Computed values

Task: estimate the ωB97M-V/SMD//B3LYP-D4 result for the third transition state (TS3) in the aqueous cleavage of the Si-O bond of SiF3-OSiH3, a cluster model of SiO2, by F⁻ (6 further explicit waters, etchant at 1 mol/L, associative path; at this point: H transfer).
Answer: Si-O Wiberg bond order (bond to the leaving group) 0.53, intrinsic atomic orbital charge on the central Si 1.95 e and intrinsic atomic orbital charge on the leaving O -1.02 e